Calculated properties

monoclinic Ba₂In₂As₂P (C2/m) was studied in r2SCAN+rVV10, where its principal EFG component Vzz at the Ba site equals -5.97 ×10²¹ V/m², its barium electric field gradient (EFG) asymmetry parameter equals 0.28, its modulus of the barium nuclear quadrupole coupling e²Qq/h equals 34.1 MHz, its highest zero-field quadrupole resonance frequency of the Ba nuclei equals 17.3 MHz, its principal EFG component Vzz at the In site equals -5.11 ×10²¹ V/m² and its indium electric field gradient (EFG) asymmetry parameter equals 0.47. monoclinic C₁₂H₈AgN₂O₄ (P2₁/c) was studied in r2SCAN+rVV10, where its Pugh's ductility index (B/G) equals 2.79, its longitudinal sound velocity equals 3.90 km/s, its vt equals 1.92 km/s, its average speed of sound equals 2.16 km/s, its Debye characteristic temperature equals 299 K and its amorphous limit of the lattice thermal conductivity equals 0.93 W/m·K. Within DFT (r2SCAN), Rb2Cd2PoO6 (C2/m) is found to have a mean atoms-in-molecules (AIM) charge on Rb of 0.86 e, a mean atoms-in-molecules (AIM) charge on Cd of 1.28 e, a mean atoms-in-molecules (AIM) charge on Po of 2.90 e and a mean atoms-in-molecules (AIM) charge on O of -1.20 e. Within DFT (r2SCAN), tetragonal ordered In₃.₇₅Ga₀.₂₅Sn (P4/mmm) is found to have a R at λ = 450 nm of 89 %, a R at λ = 550 nm of 88 %, a R at λ = 633 nm of 88 % and a R at λ = 650 nm of 88 %. Within DFT (r2SCAN), YZn12 (I4/mmm) (remark: metallic, and in good metals electrons carry most of the heat) is found to have an electronic heat conductivity λe at 300 K by the Wiedemann–Franz–Lorenz law of 73 W/m·K, a Pugh's ductility index (B/G) of 1.57, a longitudinal sound velocity of 4.88 km/s, a vt of 2.86 km/s, an average speed of sound of 3.17 km/s, a Debye characteristic temperature of 382 K and an amorphous limit of the lattice thermal conductivity of 0.97 W/m·K. Sc2In3Al (Cmmm) was studied in DFT (r2SCAN), where its Sc 3d PDOS at EF (states/eV/Sc atom) equals 0.82, its In 5s PDOS at EF (states/eV/In atom) equals 0.040, its In 5p PDOS at EF (states/eV/In atom) equals 0.22 and its Al 3p PDOS at EF (states/eV/Al atom) equals 0.27. orthorhombic ThHf₂N₄ (Cmcm) was studied in DFT (r2SCAN), where its mean atoms-in-molecules (AIM) charge on Th equals 2.42 e, its mean atoms-in-molecules (AIM) charge on Hf equals 2.39 e and its mean atoms-in-molecules (AIM) charge on N equals -1.80 e. Within r2SCAN+rVV10, tetragonal Rb₂TlVSe₄ (I4̄2m) is found to have an average Bader volume of Rb of 27.7 Å³, an average Bader volume of Tl of 32.2 Å³, an average Bader volume of V of 11.0 Å³ and an average Bader volume of Se of 38.6 Å³. SeO2 (P41212) was studied in DFT (r2SCAN), where its electron effective mass equals 2.60 m0. orthorhombic SrHfCu₁₀ (Pmmm) was studied in DFT (r2SCAN), where its mean atoms-in-molecules (AIM) charge on Sr equals 1.33 e, its mean atoms-in-molecules (AIM) charge on Hf equals 1.72 e and its mean atoms-in-molecules (AIM) charge on Cu equals -0.30 e. Sc3Ru2RhAl3 (P-62m) was studied in DFT (r2SCAN), where its spectral width of the indefinite-permittivity range equals 0.00 eV and its mean ε2 over 800–2500 nm (interband only, no Drude term) equals 52. monoclinic C₁₀H₃Cl₆NO (P2₁) was studied in r2SCAN+rVV10, where its dNN(H–O) equals 0.97 Å, its dNN(C–H) equals 1.08 Å, its dNN(C–O) equals 1.34 Å, its smallest carbon–carbon separation d_min equals 1.37 Å, its dNN(C–N) equals 1.38 Å and its dNN(C–Cl) equals 1.69 Å.